DFT results

Formula; Symmetry; System; Functional; Defect formation enthalpy ΔH_f [eV]
Y6AlSb2; P-62m; neutral C interstitial, 27-atom cell, from the pure elements; PBEsol; -0.8